Q: What does r2SCAN give for a neutral vacancy on the nickel sublattice (V_Ni) (next to 3 Mo, 2 Ni and 5 Si) in Ni₂MoSi₃ (space group No. 26) (supercell of 24 atoms)?
A: The electronic density of states near the Fermi level (within about 0.4 eV) is 0.274 states/eV per atom.

Task: estimate the r2SCAN result for aluminum replacing platinum (Al_Pt) in Cu3Au-type Pt₃V (on 1 of 24 sublattice sites).
Answer: electronic density of states near the Fermi level (within about 0.4 eV) 0.790 states/eV per atom, degree of spin polarisation around E_F 66.68 %, total spin moment per cell 12.57 μB and largest atomic spin magnetic moment 1.873 μB